Calculated properties

Q: What does r2SCAN+U+rVV10 give for Cs2Hg2NiBr8 (C2/m)?
A: The nearest neighbours (Hg–Br) is 2.47 Å, the nearest neighbours (Ni–Br) is 2.50 Å and the nearest neighbours (Cs–Br) is 3.54 Å.